DFT results

1. Mo4IrPt3 (space group Pmm2, #25): DFT (PBE) (remark: doubtful: the average over energy may be far from the value at the Fermi level itself, and can even change the other way) N(E) within ~0.4 eV of EF 0.610 states/eV per atom
2. Hf3ZrS12, sheet: DFT (PBE) CBM depth below vacuum 4.9 eV
3. LiCoF4 (space group P21/c, #14), neutral Li vacancy defect, supercell size: 36 atoms, reference: pure elements: DFT (PBE) (remark: not the ground state; doubtful) energy of formation 5.0 eV
4. indium monoantimonide: DFT (PBEsol) a 6.523 Å, density 5.661 g/cm^3, mean nearest-neighbour (NN) spacing 2.825 Å, mean nearest-neighbour (NN) distance of indium for a coordination number of 4 2.825 Å [experiment: a = 6.48 Å (300 K), density = 5.789 g/cm³ (single crystal, 293 K)]
5. W3MoO12 (space group P4, #75), substitutional Ta impurity at the W site (site 3 of 3), substitution level 1/6: DFT (PBE) (remark: doubtful: the moment doesn't fit the electron count, so bands are partly filled on this k-mesh) total spin moment per cell 0.527 μ_B, maximum local spin moment 0.051 μ_B
6. (10-10)-oriented Ta5NbN6 surface (space group P-62m, #189), 4.5 Å slab: DFT (r2SCAN) N(E) within ~0.2 eV of EF 0.959 states/eV per atom
7. Cs6Cl5Br (space group Cmmm, #65), substitutional Se impurity at the Cl site (site 2 of 3), 10% Se-doped: DFT (PBE) total spin moment per cell 1.002 μ_B, maximum local spin moment 0.483 μ_B
8. (001)-oriented Ag2CuAl2 surface (space group C2/m, #12), 4.6 Å slab: PET-OMat-S (machine-learned potential) E_surf 1.0 J m-2